Simulation summary

Formula, Space group, System, Method, Remark, Result
TiMo3, Fm-3m, +2% biaxial strain in the (111) plane, r2SCAN, -, density of states within about 0.2 eV of the Fermi energy 0.789 states/eV per atom; average electron speed at the Fermi level 5.622 10⁵ m/s; energy difference ΔE with respect to the unstrained lattice 9.578 meV/atom; mean in-plane stress (negative in compression) 5.372 GPa
monoclinic TiCuTlTe3, "P21/m, no. 11", -, PBEsol, -, volume per atom 26.0 Å3/atom
Sn7Si, Cm, -, PET-OMAD-S (machine-learned potential), -, heat of formation 0.06 eV per atom
trigonal W3TaS7Te, "P3m1, no. 156", -, rVV10, -, volume per atom 19.8 Å3/atom
GaAl3P3As, Pm, -, SCAN+rVV10, -, theoretical minimum direct band gap 1.732 eV
orthorhombic PtPdB, "Fdd2, no. 43", -, vdW-DF-cx, doubtful: it includes the strain energy of another functional's geometry, heat of formation -0.28 eV per atom
orthorhombic PdV4, "Fmmm, no. 69", at 8 GPa, r2SCAN, -, volume per atom 13.1 Å3/atom
monoclinic Sb4S3Te3, "Cm, no. 8", -, PET-OMat-S+D3(BJ) (machine-learned potential), -, lowest zone-centre optic mode frequency (negative when imaginary) 39.70 cm^-1
monoclinic Bi2PbAgTe4, "P2/m, no. 10", at 2 GPa, PET-MAD-S 1.6 (machine-learned potential), -, volume per atom 30.9 Å3/atom
monoclinic HgMgSe2, "C2/c, no. 15", -, PBEsol, -, theoretical bandgap 1.25 eV
tetragonal Lu2NBi, "P4/nmm, no. 129", -, rev-vdW-DF2, -, heat of formation -1.34 eV per atom
orthorhombic GaZnPdIr2FeTi2, "I212121, no. 24", +2.4% axial strain in the [100] direction, vdW-DF2, -, net spin moment 0.01 μ_B/atom
orthorhombic SnIn2Ni6Sb, "Pmm2, no. 25", -, r2SCAN, -, heat of formation -0.12 eV per atom
hexagonal Ga6Al2Y, "P6/mmm, no. 191", -, optB88-vdW, -, theoretical bandgap 0.00 eV
PtAu4Ag4, I4/mmm, -, vdW-DF3-opt2, doubtful: it includes the strain energy of another functional's geometry, heat of formation -0.04 eV per atom
C16H30Si2, P-1, at 1.5 GPa, LDA, -, direction-averaged hole mass mh (harmonic mean) 2.796 m_0
orthorhombic Pt2Mo, "Immm, no. 71", at 4 GPa, TM, -, density of states within about 0.2 eV of the Fermi energy 0.596 states/eV per atom; average electron speed at the Fermi level 5.457 10⁵ m/s
rhombohedral Cu5Ir, "R32, no. 155", -, LDA, -, density of states within about 0.2 eV of the Fermi energy 0.468 states/eV per atom
tetragonal CoIr2MgC, "P4/mmm, no. 123", -, HSE06, -, largest atomic spin magnetic moment 2.038 μ_B
hexagonal FeN3O3Br, "P63mc, no. 186", -, LDA, doubtful, direction-averaged hole mass mh (harmonic mean) 3.307 m_0
rhombohedral Cu2PdMg4, "R-3m, no. 166", -, PET-OMat-S (machine-learned potential), -, elastic stiffness constant C44 31.57 GPa; Poisson's ratio from the Hill-averaged bulk and shear moduli 0.288; longitudinal wave velocity of the polycrystalline aggregate 4.659 km s⁻¹; polycrystalline transverse sound velocity 2.542 km s⁻¹; Debye temperature from elastic constants 324.8 K
L12-ordered Cu3Ag, -, -, HSE06, -, density of states within about 0.2 eV of the Fermi energy 0.263 states/eV per atom
orthorhombic Al2Ga2B3N7, "Imm2, no. 44", -, PBEsol, -, "direction-averaged hole mass mh (harmonic mean) 0.820 m_0; Hill-averaged shear modulus GH 167.0 GPa; modulus of elasticity (Hill average) 411.2 GPa; Poisson's ratio from the Hill-averaged bulk and shear moduli 0.232; hardness (Vickers, empirical estimate) 25.21 GPa"
tetragonal Au3Ti4, "I4/mmm, no. 139", -, GAM, -, density of states within about 0.2 eV of the Fermi energy 0.656 states/eV per atom